Computed values

Compound & Case & Theory & Remark & Result \\
\hline
gaseous SO2F2 & name: sulfuryl fluoride & binary-encounter-Bethe (BEB) theory on Hartree-Fock orbitals with an ωB97M-V threshold & not checked against measurements & peak electron-impact total ionization cross section (TICS) 6.19 Å²; peak position of the electron-impact ionization cross section 116 eV \\
gaseous B(NH2)2 & name: diamidoboron & binary-encounter-Bethe (BEB) theory on Hartree-Fock orbitals with an ωB97M-V threshold & not checked against measurements & peak electron-impact total ionization cross section (TICS) 7.11 Å²; peak position of the electron-impact ionization cross section 74 eV \\
gaseous Ru(CO)2(CNMe) & name: dicarbonyl(methyl isocyanide)ruthenium & binary-encounter-Bethe (BEB) theory on Hartree-Fock orbitals with an ωB97M-V threshold & not checked against measurements; Hartree-Fock's electronic state may differ from DFT's & peak electron-impact total ionization cross section (TICS) 18.0 Å²; peak position of the electron-impact ionization cross section 82 eV \\
gaseous Ge(NH2) & name: amidogermanium & binary-encounter-Bethe (BEB) theory on Hartree-Fock orbitals with an ωB97M-V threshold & not checked against measurements & peak electron-impact total ionization cross section (TICS) 6.79 Å²; peak position of the electron-impact ionization cross section 57 eV \\
gaseous n-C5H12 & name: pentane & binary-encounter-Bethe (BEB) theory on Hartree-Fock orbitals with an ωB97M-V threshold & - & peak electron-impact total ionization cross section (TICS) 13.7 Å² \\
gaseous MoFCl2 & name: dichlorofluoromolybdenum & binary-encounter-Bethe (BEB) theory on Hartree-Fock orbitals with an ωB97M-V threshold & not checked against measurements; Hartree-Fock's electronic state may differ from DFT's & peak electron-impact total ionization cross section (TICS) 10.8 Å²; peak position of the electron-impact ionization cross section 80 eV \\
gaseous SiF2I & name: difluoroiodosilyl radical & binary-encounter-Bethe (BEB) theory on Hartree-Fock orbitals with an ωB97M-V threshold & not checked against measurements & peak electron-impact total ionization cross section (TICS) 8.94 Å²; peak position of the electron-impact ionization cross section 72 eV \\
gaseous Ga(SiH3) & name: (silyl)gallium & binary-encounter-Bethe (BEB) theory on Hartree-Fock orbitals with an ωB97M-V threshold & not checked against measurements & peak electron-impact total ionization cross section (TICS) 8.66 Å²; peak position of the electron-impact ionization cross section 55 eV \\
gaseous MgCl(OEt) & name: chloro(ethoxo)magnesium & binary-encounter-Bethe (BEB) theory on Hartree-Fock orbitals with an ωB97M-V threshold & not checked against measurements & peak electron-impact total ionization cross section (TICS) 13.0 Å²; peak position of the electron-impact ionization cross section 72 eV \\
gaseous MgI2 & name: magnesium diiodide & binary-encounter-Bethe (BEB) theory on Hartree-Fock orbitals with an ωB97M-V threshold & not checked against measurements & peak electron-impact total ionization cross section (TICS) 13.7 Å²; peak position of the electron-impact ionization cross section 50 eV \\
gaseous Ta(NtBu)F3 & name: (tert-butylimido)trifluorotantalum & binary-encounter-Bethe (BEB) theory on Hartree-Fock orbitals with an ωB97M-V threshold & not checked against measurements; Hartree-Fock's electronic state may differ from DFT's & peak electron-impact total ionization cross section (TICS) 18.2 Å²; peak position of the electron-impact ionization cross section 88 eV \\
gaseous ZnEt(OiPr) & name: ethyl(isopropoxo)zinc & binary-encounter-Bethe (BEB) theory on Hartree-Fock orbitals with an ωB97M-V threshold & not checked against measurements & peak electron-impact total ionization cross section (TICS) 17.5 Å²; peak position of the electron-impact ionization cross section 81 eV \\